Crystal & Space group & System & Functional & V_cryst (AIMD, 1500 K) [Å^3/atom] \\
\hline
Ta4GaC3 & P63/mmc & temperature: 1500, phases: crystal & r2SCAN meta-GGA & 13.13 \\